{"formula": "AgCuRb4P2", "sg": "No. 12", "case": "C2/m atomic arrangement with 33% mixed pairs", "xc": "PET-OMat-S (machine-learned potential)", "volume per atom [Å3/atom]": 31}
{"formula": "C4H6N6Se3", "sg": "No. 15", "xc": "r2SCAN+D3(BJ)", "volume per atom [Å3/atom]": 12}